Calculated properties

* CaV4O10 [Pmm2, #25]: r2SCAN+U formation enthalpy -2.6 eV per atom
* SiS2 [P21/c]: r2SCAN+rVV10 formation enthalpy -0.8 eV per atom; vs experiment: SiS2 (Ibam): formation enthalpy = -250.6 kJ/mol (298 K)
* TiOF [P42/m, #84]: r²SCAN formation enthalpy -3.4 eV per atom
* Ca3Pd2Bi3 [Cmcm, #63]: r²SCAN formation enthalpy -0.8 eV per atom
* CuGeAsTe [Pca21]: r2SCAN+rVV10 formation enthalpy -0.1 eV per atom
* Cu2ZnSiS4 [Pmn21]: HSEsol formation enthalpy -0.7 eV per atom
* LiGaGe-type LiBeSb: HSE06+D3 formation enthalpy -0.4 eV per atom
* La4BiSe3 [Pmmm, #47]: r²SCAN formation enthalpy -2.0 eV per atom